DFT results

According to HSE06, a Si dangling bond (backed by three C) with Sb in place of the Si near the interface of nitrided SiO2 on the polar faces of 4H-SiC (0.7 Å into 4H-SiC from interface 1, Si face (0001) of 4H-SiC against nitrided SiO₂) (remark: one site in one model; one charge is only metastable; this method missed its lab check) has a position of the +2/+1 charge transition level relative to the valence-band maximum of 4H-SiC of -0.70 eV.